Computed values

AuSeO3 [P21/m] was studied in DFT (PBEsol), where its average distance from the Au site to its first coordination shell equals 2.447 Å.